a-InGaZnO4 (cooling rate 3 K/ps), O atom (neighbours Ga at 1.82 Å (which has 4 O), Ga at 1.85 Å (3 O), Zn at 2.03 Å (5 O); 3.08 Å from the defect) at an O vacancy (charge +1; the missing O was bonded to 1 In, 1 Ga and 1 Zn; nearest metals Ga at 1.9 Å, In at 2.1 Å, Zn at 2.2 Å, Ga at 3.6 Å and Ga at 3.7 Å); r2SCAN (remark: not checked against measurements; a learned potential made the glass; this form is never the stable one in HSE06); ¹⁷O Fermi contact term: -47.7 MHz; ¹⁷O hyperfine principal value (smallest in magnitude): -37.7 MHz; ¹⁷O hyperfine principal value (intermediate in magnitude): -38.1 MHz; principal ¹⁷O HFCC (largest in magnitude): -67.1 MHz